DFT results

crystal; case; functional; remark; Rh 3d5/2 core-level binding energy relative to EF (calibrated against one experimental peak) [eV]; Rh 3d5/2 BE shift from the substrate signal [eV]
bare Rh(111); "surface Rh atom (bonded to 9 Rh, and to W of the adsorbate; 0.1 Å above the adsorbate-free surface's top heavy atom) beside reacted WOCl4 (split into Cl2OW (on Rh) and 2 × Cl (on Rh)), coverage 1.01 per nm²"; PBEsol ΔSCF on r²SCAN+rVV10 geometries; "its lab check passed, but had no case like this; other products may be lower"; 307.38; 0.16